* amorphous In-Ga-Zn oxide (In:Ga:Zn = 3:1:1), O atom (bonded to 3 In and 1 Ga; 2.49 Å from the defect) at an O vacancy holding two H (charge 0; as two H on metals; the missing O was bonded to 3 In and 1 Zn; nearest metals In at 2.1 Å, In at 2.1 Å, Zn at 2.3 Å, In at 2.5 Å and Zn at 2.9 Å): HSE06 on r2SCAN geometries (remark: such values missed their lab check; a learned potential made the glass) ¹⁷O QCC (C_Q) 1.98 MHz
* a-Ga-Zn-O (cation ratio Ga:Zn = 1:5), O atom (bonded to 4 Zn; 3.06 Å from the defect) at interstitial H (charge -1; as a hydroxyl; nearest metals Zn at 2.4 Å, Zn at 2.5 Å, Zn at 2.5 Å, Zn at 2.6 Å and Ga at 2.8 Å): LAK on r2SCAN geometries (remark: such values missed their lab check; a learned potential made the glass; metals trap two of the electrons, and in HSE06 such forms are almost never as stable as charge +1; includes a lasting rearrangement of the glass) ¹⁷O QCC (C_Q) -0.74 MHz
* a-In-Ga-O (cation ratio In:Ga = 2:1), O atom (bonded to 3 In at 2.07 to 2.11 Å), pristine, quenched model 6: LAK on r2SCAN geometries (remark: such values missed their lab check; a learned potential made the glass) ¹⁷O QCC (C_Q) 2.55 MHz
* amorphous InGaZnO_x (In/Ga/Zn molar ratio 4/1/1), O atom (bonded to 1 In, 1 Ga and 1 Zn; 3.70 Å from the defect) at an O vacancy (charge +2; the missing O was bonded to 2 In and 1 Zn; nearest metals Zn at 1.9 Å, In at 1.9 Å, In at 2.3 Å, In at 3.1 Å and In at 3.2 Å): LAK on r2SCAN geometries (remark: such values missed their lab check; a learned potential made the glass) ¹⁷O QCC (C_Q) -3.40 MHz